Q: What does rev-vdW-DF2 give for Li2Bi2O2SSe [P4mm]?
A: The formation energy is -1.22 eV per atom.

Q: What does rev-vdW-DF2 give for GeBi4S7 [Cm]?
A: The formation energy is -0.44 eV per atom.

Q: What does r2SCAN give for In₄NP₂As [#6] ((100) biaxial strain, ε = -3%)?
A: The computed band gap is 0.00 eV.

Task: estimate the r2SCAN result for Li₂HgSiS₂Se₂ [#40].
Answer: volume 22.7 Å³ per atom

Q: What does GAM give for Sn₃S₂Se [#15] (cell parameters taken from Pb₃S₂Se) (remark: doubtful: this method may have relaxed the cell to another structure than the given one)?
A: The computed band gap is 0.19 eV.

Q: What does PBEsol+SOC give for SrV₁₀O₁₅ [#64] (uniaxially strained by +3% along [010])?
A: The largest spin moment on one atom is 1.390 μB and the largest orbital moment on one atom, in size is 0.036 μB.

Task: estimate the optB88-vdW result for AgHfNbC [#10].
Answer: computed band gap 0.00 eV

Task: estimate the PET-OMat-S (machine-learned potential) result for Mn₅Ge₂ [#15].
Answer: volume 12.7 Å³ per atom